First-principles data

a-In–Ga–Zn–O with cation ratio In:Ga:Zn = 5:1:3, In atom (bonded to 5 O; to 6 O without the defect; 2.87 Å from the defect) at interstitial H (charge +1; as a hydroxyl; nearest metals Ga at 2.3 Å, In at 2.5 Å, Ga at 2.8 Å, In at 2.9 Å and Zn at 3.0 Å) by r²SCAN (remark: not checked against measurements; a learned potential made the glass; includes a lasting rearrangement of the glass; without the cell's charged background, about 0.2 eV higher per unit of positive charge; with the core hole its sign may differ) => initial-state In 1s binding energy relative to the average for indium in the defect-free film -0.18 eV, initial-state In 1s core-level binding energy shift relative to the same atom in the defect-free structure -0.33 eV
bare ZrO2(-111) in the monoclinic phase, reaction GaMe3 → GaMe2* + Me* (dissociative adsorption), calculated in a cell of 1.33 square nanometers by HSE06-D3(BJ)//r2SCAN+rVV10 (remark: the saddle may be that of another motion) => calculated electronic gap of the thin slab model with its surface states in the TS structure 3.99 eV
baddeleyite-type hafnium(IV) oxide, W–C defect pair (W_Hf–C_O), charge +1, spin 1/2, on the O site with 4 Hf at a mean 2.20 Å, about C1 symmetry, nucleus: O with 1 W at 1.96 Å and 2 Hf at 2.15 to 2.16 Å, 2.62 Å from the atom with the most spin by r2SCAN on HSE06 geometries (remark: this charge is never the stable one) => ¹⁷O nuclear quadrupole coupling e²Qq/h -2.92 MHz, site spin magnetisation (Voronoi-cell integration) 0.030 electrons
clean silver (111) surface, ordered monolayer of the alkyne C8H6 (R-C≡CH → RCC* + ½ H2, R = phenyl), molecular coverage 4.63 nm⁻², 2 per periodic cell by rev-vdW-DF2 (remark: this kind of calculation missed its lab check; such tilts were far too large) => average chain tilt angle with respect to the surface normal 13 deg